tetragonal Ag₂MgSiS₄ (001) surface in I4̄2m, #121 / r²SCAN+rVV10 (remark: may be polar) / surface energy: 1.33 J m-2
tetragonal Ca₂TiO₄ in I4/mmm, #139 / r²SCAN+rVV10 / calculated density: 3.71 g/cc / E_compound − E_competing phases: 43 meV atom⁻¹ / cohesive energy of the solid: 6.37 eV atom⁻¹
trigonal Sc₂Hf₃N₄ in P3̄m1, #164 / DFT-PBEsol / net magnetic moment μ: 0.00 μ_B/atom
trigonal HfTeSe in P3m1, #156 / rev-vdW-DF2 / calculated bandgap: 0.00 eV
alpha-Ti (0001) surface in P6₃/mmc, #194, slab: large / DFT-r2SCAN / fluorine adsorption energy calculated with the r²SCAN functional: -3.159 eV
hexagonal MoS₂ in P6₃/mmc, #194 / DFT-r2SCAN / net magnetic moment μ: 0.00 μ_B/atom
rhombohedral AgMgF₃ in R3̄c, #167 / DFT-r2SCAN / net magnetic moment μ: 0.00 μ_B/atom
tetragonal Cu₃PTe₄ in I4̄2m, #121 / DFT-HSE06 / calculated bandgap: 0.00 eV
ZnSc2O4 in Fd-3m / r²SCAN+rVV10 / net magnetic moment μ: 0.00 μ_B/atom
TlPaO3 in Pm-3m / a search for surface states (r²SCAN) / calculated extension of empty surface states into the gap from the conduction band edge: 0.00 eV / calculated extent of occupied surface states into the band gap: 0.00 eV / calculated energy range of the band gap covered by surface states: 0.00 eV
Ba3Ir4In4 in I-43m, compare: mixture / RPBE / E_g (RPBE): 0.00 eV
LiV2F6 in P42/mnm / a learned potential, on slabs that it relaxed and DFT didn't / average surface energy of the equilibrium crystal shape from slabs relaxed with a machine-learned potential rather than DFT: 0.75 J m-2 / fractional contribution of the dominant facet family to the Wulff surface area, using MLFF-relaxed rather than DFT-relaxed slabs: 58 % / flatness of the Wulff polyhedron based on surface slabs relaxed only with a machine-learned force field: 1 / Wulff shape elongation (MLIP-relaxed slabs, no DFT relaxation): 1.44 / Wulff particle sphericity Ψ (surface slabs relaxed by a machine-learning force field, not DFT): 0.88
Te2O5 in P21 / DFT-r2SCAN / position of the hole polaron level relative to the valence band edge: 1.69 eV / E_ST(h⁺): 0.441 eV
AgCd2InS4 in Cm / an optimally tuned hybrid with spin-orbit coupling / calculated bandgap: 1.61 eV
hexagonal Hf₂PdAl₃ (202̄1) surface in P6₃/mmc, #194 / DFT-r2SCAN / surface energy: 1.86 J m-2
hexagonal LaTa₇O₁₉ in P6̄c2, #188 / DFT-r2SCAN / shear modulus: 36 GPa / Young's modulus E: 103 GPa
tetragonal Ba₈Ca₃Nb₅O₂₄ in I4/mmm, #139 / DFT-r2SCAN / formation energy per atom: -3.17 eV atom⁻¹
rhombohedral Fe₁₂Rh in R3̄, #148 / DFT-r2SCAN / formation energy per atom: -0.03 eV atom⁻¹
cubic Y₃Al in Pm3̄m, #221 / DFT-r2SCAN / atomic volume: 27.6 Å^3/atom
orthorhombic BaCu₃Ga₂ in Cmcm, #63 / DFT-r2SCAN / calculated density: 7.03 g/cc / E_compound − E_competing phases: 42 meV atom⁻¹ / cohesive energy of the solid: 3.48 eV atom⁻¹ / density of states at the Fermi level: 0.44 per eV per atom
rhombohedral Dy₆WO₁₂ in R3̄, #148 / DFT-HSE06 (remark: 4f levels left out) / calculated smallest direct band-gap energy E_g,dir: 4.53 eV
K2BaSnTe4 in I-42m / DFT-HSE06 / calculated bandgap: 1.57 eV
Sc2O2(TeO3) in P21/c / the study of doping limits (r²SCAN, against HSE06's band edges) / n-type doping limit below the conduction band minimum: 1.32 eV / VBM-referenced Fermi energy at the hole-doping limit: 2.17 eV
LaRu4B4 in P42/n, (130) surface / DFT-r2SCAN / work function: 4.37 eV